Computed values

When a Zn atom (bonded to 4 O; 1.81 Å from the defect) at an O vacancy (charge +2; the missing O was bonded to 2 Ga and 2 Zn; nearest metals Zn at 1.8 Å, Zn at 2.5 Å, Ga at 2.5 Å, Ga at 2.6 Å and Zn at 3.5 Å) in amorphous InGaZnO4 of low density (5.24 g/cm³) is calculated with r2SCAN (remark: not checked against measurements; a learned potential made the glass; includes a lasting rearrangement of the glass; without the cell's charged background, about 0.2 eV higher per unit of positive charge; with the core hole its sign may differ), the Zn 1s BE shift (initial state only) vs. mean Zn BE of the defect-free film is 0.42 eV and the initial-state ΔBE(Zn 1s) vs. the same atom without the defect is -0.26 eV.
When a Zn atom (bonded to 4 O at 1.94 to 2.02 Å) in non-crystalline In–Ga–Zn oxide with [In]:[Ga]:[Zn] = 2:1:1 (defect-free quenched configuration #6) is calculated with r2SCAN (remark: such values missed their lab check; a learned potential made the glass), the ⁶⁷Zn NMR quadrupolar coupling parameter C_Q is -15.3 MHz and the electric field gradient asymmetry parameter is 0.22.
We ran transition-state theory on r²SCAN+rVV10 on the reaction Ru(C6H6)(chd) → Ru(C6H6)* + chd (Ru(C6H6)(chd) = (benzene)(1,3-cyclohexadiene)ruthenium) on amorphous HfO2 with 6.7 OH/nm² (1.19 nm² supercell, gas pressure 10 Pa) (remark: this method missed its lab check on sticking probabilities; a higher saddle may lie on the way; a lower path may exist; a structure isn't fully relaxed; crowded by its periodic images; one patch of a glass that a learned potential made; the saddle covers only part of the step; the saddle may be that of another motion; with estimated vibrations) and found that its log10 of the first-order pre-exponential factor for reaction of the adsorbed species in s⁻¹ at 250 °C is 11.5 and its log10 of the forward rate constant from the adsorbed state (s⁻¹) at 250 °C is -15.7.
We ran DD-PBE0 on Cl on O's site in amorphous In2O3 (at an O site originally bonded to In at 2.10 Å, In at 2.18 Å, In at 2.21 Å, In at 2.22 Å) (remark: a learned potential made the glass; not checked against measurements; one site in one model) and found that its ΔE_rxn of O vacancy filling (½Cl2 reference, charge +2 → +1, EF = EC, negative when favored) is -0.91 eV.
When the electron-induced dipolar dissociation of gaseous GeF3Cl into F⁻ and GeF2Cl⁺ is calculated with B2GP-PLYP-D3(BJ)//ωB97X-D3(BJ) (remark: not checked against measurements), the thermochemical threshold at 0 K is 11.26 eV.
When CH3C(CH3)N adsorbed on Cu(111) is calculated with rev-vdW-DF2 (remark: this method missed its lab check), the formation energy taking CH4(g), NH3(g) and H2(g) as reference states is 2.56 eV.
When the reaction AlH3* → AlH2* + H* on Al-terminated γ-TiAl(110) is calculated with RPBE//rev-vdW-DF2 (remark: this method puts whole depositions too far uphill), the ΔEr (each adsorbed species calculated separately) is -0.43 eV.
We ran PBEsol on r²SCAN+rVV10 geometries on a wurtzite GaN(0001) thin film sandwiched between WSi2(110) electrodes under short-circuit conditions (8 cation planes thick, tetragonal WSi2 strained to fit the film, abrupt single-domain model) (remark: the same calculation in HSE06 missed its lab check; the electrode is strained by up to 6.1%; an electrode reconstructed; a band edge may be pinned at the Fermi level; in GaN, electron barriers came out too high and hole barriers too low) and found that its n-type Schottky barrier with polarisation pointing away from the interface is 0.28 eV, its n-type SBH (polarization into the interface) is 1.12 eV, its hole injection barrier at the electrode from which the polarization points away is 1.61 eV and its Schottky barrier for holes ΦBp (P toward the contact) is 0.77 eV.
When an N atom (in C12H29N3Ta; bonded to 2 C and Ta) of reacted Ta(NtBu)(NEt2)3 (split into C12H29N3Ta (on Si and Ti) and C4H10N (on Si and Ti)) on bare C54-TiSi2(001) (coverage 0.64 per nm²) is calculated with RPBE ΔSCF on r²SCAN+rVV10 geometries (remark: not checked against measurements; the thin slab distorts; the surface is metastable, as it has a lower form; other products may be lower), the core-level N 1s binding-energy shift (relative to N bonded to 2 C and Ta in gaseous Ta(NtBu)(NEt2)3, after adding the adsorbate-free surface's work function) is -0.99 eV.
We ran HSE06 on r²SCAN geometries on aluminum diffusing by the vacancy mechanism in TaB2 [P6/mmm, hexagonal] (substitutional on the Ta site, paired with V_Ta) (remark: not checked against measurements; a hybrid on so coarse a k-mesh is unreliable in a metal; activation energies built on it missed their lab check) and found that its barrier to migration parallel to the (001) plane is 5.30 eV.
When the reaction GeH4(g) → GeH3* + H* (dissociative adsorption) at two bonded surface atoms (bare Si and bare Si) on otherwise H-covered Si(110) (1.25 nm² cell) is calculated with transition-state theory on HSE06-D3(BJ)//r²SCAN+rVV10 with a CCSD(T) cluster correction (remark: r2SCAN+rVV10 missed its lab check on barriers), the common logarithm of the barrier-crossing frequency per free site, in s⁻¹, from the gas at 1 Torr and 400 °C is 0.7, the common logarithm of the barrier-crossing frequency per free site, in s⁻¹, from the gas at 1 Torr and 600 °C is 1.2, the common logarithm of the barrier-crossing frequency per free site, in s⁻¹, from the gas at 1 Torr and 800 °C is 1.6, the common logarithm of the barrier-crossing frequency per free site, in s⁻¹, from the gas at 1 Torr and 1000 °C is 1.9, the log k (base 10, s⁻¹) referenced to the adsorbed state, T = 400 °C is 8.2 and the log k (base 10, s⁻¹) referenced to the adsorbed state, T = 600 °C is 9.1.
When one CH4 molecule in amorphous SiO2 structure of typical density obtained via bond-switching moves (lowest-energy interstitial site of one cell, centre 3.25 Å from the nearest pristine host atom, shortest contact with the host H···O 2.41 Å, static configuration) is calculated with r²SCAN+rVV10 (remark: the glass is a bond-switching model), the harmonic vibrational frequency of the guest's 13th highest mode with the glass atoms frozen is 120 cm^-1 and the harmonic vibrational frequency of the guest's 14th highest mode with the glass atoms frozen is 80 cm^-1.
We ran r2SCAN on beryllium incorporated on the carbon sublattice in 3C-SiC [F-43m, cubic] (remark: the spin is unsure) and found that its unpaired electron count at charge +4 is 0.0, its unpaired electron count at charge +3 is 1, its unpaired electron count at charge -1 is 1, its local magnetic moment on the Be atom in charge state +3, within its PAW sphere is 0.04 Bohr magnetons and its local magnetic moment on the Be atom in charge state -1, within its PAW sphere is 0.22 Bohr magnetons.
When a pair of neutral Hg and Pb atoms in vacuum (lowest-energy electronic solution found, vs. two non-interacting atoms) is calculated with scalar-relativistic LDA (remark: not checked against measurements), the pair potential V(r) at r = 1 Å is 410.6 eV and the pair potential V(r) at r = 1.1 Å is 264.3 eV.
When an F atom (in F3S; bonded to S; one of 3 alike) of reacted SF6 (split into F3S (on N) and 3 × F (on Al)) on clean AlN(10-10) (coverage 1.08 × 10¹⁴ cm⁻²) is calculated with r²SCAN ΔSCF on r²SCAN+rVV10 geometries (remark: not checked against measurements; other products may be lower; less sure, as electrons probably drifted into a level that the hole pulls down), the F 1s binding energy minus that of F bonded to S in gaseous SF6 is -0.60 eV and the final-state term of ΔBE(F 1s) vs. gas-phase SF6 (reference F bonded to S) is -2.37 eV.
We ran PBEsol on tetragonal (P42/nmc) Hf0.5Zr0.5O2 with Sr on 3.12% of the cation sites and compensating vacancies on 1.56% of the O sites (clamped to the polar phase's (111) plane at +3% biaxial strain, in its own lowest orientation, one quasi-random Zr16Hf15SrO63 cell) (remark: not checked against measurements; the tetragonal cell is distorted, and is tetragonal only on average) and found that its mean electronic dielectric constant is 5.18.
When titanium incorporated on the boron sublattice in c-BN (charge +1, atom: N with 4 B at 1.57 Å, 3.0 Å from the defect) is calculated with r2SCAN, the ground-state Bader charge of N is -2.19 e and the change in N Bader charge relative to the perfect crystal is 0.00 e.
When Nd in place of Al at the 180° domain wall on (11-20) in wurtzite AlN (the armchair inversion boundary, charge 0, one defect per 107 Å² of wall) is calculated with r²SCAN on r²SCAN+rVV10 geometries (remark: not checked against measurements), the defect–domain-wall binding energy (positive = attractive) is 0.045 eV and the magnitude of the defect energy difference between the two domains is 0.000 eV.
We ran HSE06 on a Si vacancy near the interface of HfO2/SiO2 on Si0.75Ge0.25(001) strained to Si (1.7 Å into the Si0.75Ge0.25 from interface 1, the upper (001) face of Si0.75Ge0.25 against SiO2, at a site bonded to 1 Ge + 3 Si) (remark: one site in one model; a metastable level; a nearby site is lower; a lower state of another sort isn't counted; includes a wider rearrangement of the stack; not converged with the cell's size; this method missed its lab check) and found that its vertical transition level relative to the valence band maximum of Si0.75Ge0.25, q = -1 → -2 is 1.04 eV, its reorganization energy in the final charge state, q = -1 → -2 is 0.15 eV, its vertical transition level relative to the valence band maximum of Si0.75Ge0.25, q = -2 → -1 is 0.71 eV, its reorganization energy in the final charge state, q = -2 → -1 is 0.18 eV and its configuration coordinate displacement ΔQ for the -1/-2 transition is 2.3 amu^½ Å.
We ran r2SCAN on a Ga atom (bonded to 4 O; 3.78 Å from the defect) at interstitial H (charge +1; as a hydroxyl; nearest metals In at 2.7 Å, Ga at 2.7 Å, In at 2.7 Å, Ga at 2.8 Å and In at 2.9 Å) in amorphous ternary oxide containing indium and gallium in a mole ratio of 1 to 1 (remark: not checked against measurements; a learned potential made the glass; includes a lasting rearrangement of the glass; without the cell's charged background, about 0.2 eV higher per unit of positive charge; with the core hole its sign may differ) and found that its Ga 1s BE shift (initial state only) vs. mean Ga BE of the defect-free film is 0.20 eV and its initial-state ΔBE(Ga 1s) vs. the same atom without the defect is 0.00 eV.
When the gas-phase reaction Sr(NMe2)2 → SrH(NMe2) + MeN=CH2 is calculated with PBE0-D3(BJ), the imaginary frequency of the transition state (absolute value) is 160 cm^-1, the breaking C-H bond length in the transition state is 2.494 Å, the breaking Sr-N bond length in the transition state is 2.568 Å and the Sr-H distance of the forming bond at the TS is 2.224 Å.
We ran r2SCAN on an O atom (bonded to 3 Ga; 3.15 Å from the defect) at an O vacancy (charge 0; the missing O was bonded to 3 Ga; nearest metals Ga at 1.5 Å, Ga at 1.8 Å, Ga at 2.1 Å, Ga at 3.2 Å and Ga at 3.5 Å) in amorphous ternary oxide containing indium and gallium in a mole ratio of 1 to 5 (remark: such values missed their lab check; a learned potential made the glass) and found that its oxygen-17 quadrupolar coupling C_Q is 3.56 MHz and its electric field gradient asymmetry parameter is 0.24.
When coordination of the C2H4NO2⁻ anion to [Au(H2O)2]⁺ in water to yield neutral [Au(C2H4NO2)(H2O)] and release one H2O (ligand, in any protonation state: glycinate) is calculated with r²SCAN-D4/SMD//B3LYP-D4 with 12 explicit outer waters (remark: the same calculation in ωB97M-V/SMD missed its lab check; the method's mean absolute error on like measurements is 1.9 log units), the log K for binding at 25 °C is 8.6.
When one Mo atom on free-standing pristine monolayer 1H-WSe2, at 4% biaxial tension is calculated with r²SCAN+rVV10 (remark: not checked against measurements; may not be converged; assumes that the spin changes freely), the permeation barrier across the sheet, referenced to the lowest-energy site is 2.75 eV.
We ran HISS on lithium incorporated on the zinc sublattice in wurtzite ZnO (M_tot = 1 μ_B at q = 0, M_tot = 0 μ_B at q = -1) (remark: this level is far from its measurements; this method missed its lab check) and found that its charge-state transition level (-1/0) referenced to the VBM is 0.66 eV and its charge-state transition level (-1/0) under the CBM is 2.80 eV. Experiment gives ZnO (P63mc) a defect level above the valence band of 0.3 eV (for Li, acceptor, Li on Zn site, approximate) and a defect level above the valence band of 0.15 eV (for Li, acceptor, shallow state, EPR).
We ran r²SCAN+rVV10 on the reaction SiMe3(OMe) → SiMe3* + OMe* (SiMe3(OMe) = methoxytrimethylsilane) on bare Mo(110) slab (in-plane cell area 1.12 nm²) and found that its Si–O separation at the saddle point for the bond that breaks is 1.78 Å and its lower limit on the imaginary-mode wavenumber at the TS is 109 cm^-1.
We ran r²SCAN + Boltzmann transport with a constant mean free path on RbAu5 [P6/mmm, hexagonal] (structure optimized with r2SCAN) (remark: this method missed its lab check; a component's sign depends on the scattering that is assumed) and found that its ordinary RH (B ∥ a, B → 0, 295 K) is -1.10 ×10⁻¹⁰ m³/C, its low-field ordinary RH (295 K, H ∥ c) is -2.92 ×10⁻¹⁰ m³/C and its 295 K ordinary Hall coeff. (low field, avg. over directions, − for electrons, + for holes) is -1.71 ×10⁻¹⁰ m³/C.
We ran rev-vdW-DF2 on the OH/MoSi2(110) adlayer (tetragonal, Mo/Si-terminated substrate) (slab cell with a surface area of 1.25 nm²) (remark: not checked against measurements; at best metastable in rev-vdW-DF2) and found that its E_f per adsorbate at 8.0 nm⁻² (average, referenced to H2O(g) and H2(g)) is -0.72 eV, its E_f per adsorbate at 11.2 nm⁻² (average, referenced to H2O(g) and H2(g)) is -0.70 eV, its E_f per adsorbate at 12.8 nm⁻² (average, referenced to H2O(g) and H2(g)) is -0.67 eV, its E_f per adsorbate at 13.6 nm⁻² (average, referenced to H2O(g) and H2(g)) is -0.60 eV and its E_f per adsorbate at 16.8 nm⁻² (average, referenced to H2O(g) and H2(g)) is -0.33 eV.
We ran r2SCAN on polar orthorhombic (Pca21) Hf0.5Zr0.5O2 with Ce on 6.25% of the cation sites ((001) film at -1% biaxial strain, one quasi-random Hf15Zr15Ce2O64 cell, single domain, axis 1 the long one and 3 along the polarization as counted from fluorite) (remark: not checked against measurements) and found that its e33 is -1.11 C m⁻², its e31 is -1.34 C m⁻², its e32 is -1.61 C m⁻², its e15 is -0.14 C m⁻² and its e24 is 0.75 C m⁻².
We ran PBE0-D3(BJ) on the gas-phase reaction SiH2(NEt2)2 + HF → SiHF(NEt2)2 + H2 and found that its imaginary frequency of the transition state (absolute value) is 821 cm^-1, its breaking F-H bond length in the transition state is 1.114 Å, its breaking Si-H bond length in the transition state is 1.687 Å, its transition-state H-H bond length (bond being formed) is 1.048 Å and its Si-F distance of the forming bond at the TS is 2.020 Å.
When the gas-phase ion-pair formation e⁻ + Au(NH3) → Au⁻ + NH3⁺ + e⁻ is calculated with r²SCAN-D4//ωB97X-D3(BJ) (remark: not checked against measurements), the thermochemical threshold at 0 K is 8.39 eV.
We ran ωB97M-V/SMD//B3LYP-D4 with no outer waters on aqueous [FeCl(H2O)5]⁺ (octahedral, quintet) and found that its net atomic charge of iron from intrinsic atomic orbitals is 1.39 e, its intrinsic atomic orbital (IAO) partial charge of the Cl ligand is -0.78 e, its average IAO charge per water ligand is 0.08 e, its maximum hydrogen IAO charge is 0.431 e and its spin population ρs(Fe) is 3.78.